crystal; system; method; remark; initial-state Zn 1s core-level shift (CLS) from the mean Zn binding energy in the defect-free film [eV]; initial-state Zn 1s core-level binding energy shift relative to the same atom in the defect-free structure [eV]
Ga-Zn-O in the amorphous phase (Ga:Zn at. ratio 1:2); "Zn atom (bonded to 4 O; to 5 O without the defect; 4.00 Å from the defect) at an O vacancy (charge 0; the missing O was bonded to 4 Zn; nearest metals Zn at 1.5 Å, Zn at 1.6 Å, Zn at 1.9 Å, Zn at 2.2 Å and Zn at 3.1 Å)"; DFT-r2SCAN; "not checked against measurements; a learned potential made the glass; with the core hole its sign may differ"; -0.05; 0.04